{"compound": "Ir2Pt2Ni", "space_group": "C2/m", "method": "DFT (r2SCAN)", "remark": "doubtful: it includes the strain energy of another functional's geometry", "excess enthalpy over a mechanical mixture of R-3m Ir4Ni and R-3m Pt4Ni [meV atom⁻¹]": 91.54}